DFT results

wurtzite gallium mononitride in P63mc, Sc_{Ga}–As_{N} center, charge +2, spin 1, about Cs symmetry, nucleus: Ga with 4 N at 1.92 to 1.97 Å, 5.01 Å from the atom with the most spin, mean of 2 alike
functional: HSE
remark: rough, as it's sensitive to the k-mesh; the isotropic part lacks core polarization
gallium-69 contact hyperfine constant: -10.8 MHz
anisotropic part (A∥ − a_iso)/2 of the ⁶⁹Ga hyperfine interaction: 2.47 MHz

beta-Ga2O3 in C2/m, In on Ga's site next to a vacancy of O, charge +1, spin 1/2, on the Ga site with 4 O at a mean 1.84 Å and the O site with 3 Ga at a mean 1.91 Å, about Cs symmetry, nucleus: Ga with 4 O at 1.82 to 1.92 Å, 5.6 Å from the atom with the most spin
functional: r2SCAN on HSE06 geometries
remark: this charge is never the stable one; the isotropic part lacks core polarization; in a test radical the isotropic part was over 25% off the all-electron value
gallium-69 contact hyperfine constant: 33.6 MHz
anisotropic part (A∥ − a_iso)/2 of the ⁶⁹Ga hyperfine interaction: 0.97 MHz